We ran PBE0@PBE on an O dopant on a F site (O$_{F}$) in α-quartz beryllium difluoride (#152) (x_O = 5.56%) and found that its calculated widest band gap in the vicinity of the Fermi level is 5.088 eV, its calculated HOMO-LUMO gap is 4.787 eV, its net spin magnetic moment per cell is 1 μB and its max. atomic spin moment m$_{s}$ is 0.515 μB.
We ran DFT (PBE) on a Zn dopant on an Al site (Zn$_{Al}$) (4-fold site) in Al$_{4}$GeO$_{8}$ (#12) (x_Zn = 25%) and found that its calculated widest band gap in the vicinity of the Fermi level is 3.011 eV and its calculated HOMO-LUMO gap is 0.000 eV.
As measured, Al0.5In0.5N (alloy, wurtzite, P63mc) has an optical gap of 2.56 eV (film, sputtered on sapphire, degenerate n-type 10^20-10^21 cm-3, Burstein-Moss shifted). When P substituting for N (next to 3 Al and 1 In) in InAlN2 (P3m1) (1 in 18) is calculated with HSE06@PBE, the calculated widest band gap in the vicinity of the Fermi level is 2.023 eV and the calculated HOMO-LUMO gap is 2.023 eV.
We ran HSE06 hybrid DFT on a neutral Hf vacancy (V$_{Hf}$) in a sheet of HfSSe (36 atoms/cell) and found that its calculated widest band gap in the vicinity of the Fermi level is 1.258 eV and its calculated HOMO-LUMO gap is 0.191 eV.
When a neutral O vacancy (V$_{O}$) (site 4 of 4) in CdCuMg$_{4}$O$_{6}$ (#10) (24 atoms/cell) is calculated with PBEsol0 (remark: doubtful), the calculated widest band gap in the vicinity of the Fermi level is 0.530 eV, the calculated HOMO-LUMO gap is 0.000 eV, the net spin magnetic moment per cell is 0.250 μB and the max. atomic spin moment m$_{s}$ is 0.114 μB.
We ran PBE0 on a neutral Te vacancy (next to 1 Mg and 3 Zn) in MgCd2Zn2Te5 (Cm) (30-atom cell) and found that its calculated widest band gap in the vicinity of the Fermi level is 2.360 eV and its calculated HOMO-LUMO gap is 2.360 eV.
When Ga$_{4}$SSe$_{3}$ (#156) is calculated with r2SCAN+D4, the calculated widest band gap in the vicinity of the Fermi level is 1.343 eV and the calculated HOMO-LUMO gap is 1.343 eV.
When B$_{2}$CSe (#160) is calculated with RPBE, the calculated widest band gap in the vicinity of the Fermi level is 0.771 eV and the calculated HOMO-LUMO gap is 0.771 eV.